According to Stillinger-Weber (force field), ordered Cd0.6Zn0.4Se0.4Te0.6 in R3m, no. 160 ((0001)-plane biaxial strain: -1.5%) has a cell volume per atom of 29 Å3/atom.
According to r2SCAN+SOC, YScCS in R3m, no. 160 has a cell volume per atom of 17 Å3/atom.